- tetragonal (P42/nmc) Hf0.5Zr0.5O2:Al,Cl with Al at a cation-site fraction of 6.25% and Cl at an anion-site fraction of 3.12%, zero external stress, random alloy modelled by one Hf15Zr15Al2O62Cl2 SQS: PBEsol (remark: the same calculation in r2SCAN+rVV10 missed its lab check) energy relative to the polar o-phase (Pca2_1) 27.8 meV per formula unit
- NbN [P-6m2], Mn migration by the vacancy mechanism, on Nb's site, paired with a vacancy of Nb: RPBE on r2SCAN geometries (remark: not checked against measurements; activation energies built on it missed their lab check) migration barrier within the (001) plane 2.46 eV, upper limit on the migration energy for diffusion in all three dimensions 3.16 eV, highest saddle-point energy for solute jumps, relative to the most stable solute–vacancy pair 1.47 eV
- the reaction Si2Cl6* → SiCl2SiCl3* + Cl* on Si-terminated CoSi2(111) precovered with 0.7 iPr-dad per nm², 1.49 nm² cell, iPr-dad: 1,4-diisopropyl-1,4-diazabutadiene: r2SCAN+rVV10//rev-vdW-DF2 (remark: the same calculation in rev-vdW-DF2 missed its lab check on clean surfaces' barriers) energy barrier for the surface reaction from the adsorbed initial state 1.02 eV, E_TS − E(gas-phase reactant) 0.33 eV
- Mo3Si [Pm-3n], Rh migration by the vacancy mechanism, on Mo's site, paired with a vacancy of Mo: PBEsol on r2SCAN geometries (remark: the same calculation in r2SCAN missed its lab check; an upper bound) activation energy of diffusion at a fixed vacancy concentration 2.18 eV